HSE06 on r²SCAN geometries run on amorphous form of InGaZnO₄, O atom (bonded to 3 In; 2.87 Å from the defect) at an O vacancy holding two H (charge 0; as two H on metals; the missing O was bonded to 2 In and 1 Ga; nearest metals In at 2.0 Å, Ga at 2.0 Å, In at 2.9 Å, Ga at 3.6 Å and Ga at 3.9 Å) (remark: such values missed their lab check; a learned potential made the glass; includes a lasting rearrangement of the glass; the sign means little, as η is near 1) finished: quadrupole coupling C_Q of ¹⁷O = -4.91 MHz